First-principles data

At the r2SCAN+U shifted to the HSE06 gap level, trigonal Cl2F6K3W in P-3m1, No. 164 shows a calculated E_onset − E_g of 1.13 eV, a threshold energy for direct absorption of 10 per micrometer of 5.95 eV, a direct absorption coefficient at 589 nm of 0.00 per μm and a theoretical maximum power conversion efficiency of a 0.5 μm thick solar cell from direct absorption of 1.1 %.
At the r2SCAN+rVV10 shifted to the HSE06 gap level, rhombohedral Br12CZr6 in R-3, No. 148 shows a calculated E_onset − E_g of 0.10 eV, a threshold energy for direct absorption of 10 per micrometer of 1.40 eV, a direct absorption coefficient at 589 nm of 0.18 per μm and a theoretical maximum power conversion efficiency of a 0.5 μm thick solar cell from direct absorption of 23.1 %.